Rh(111) with a quarter monolayer of O was studied in DFT (PBEsol) (remark: the added element's arrangement is assumed), where its Rh d-band center relative to E<sub>F</sub>, topmost layer equals -1.96 eV.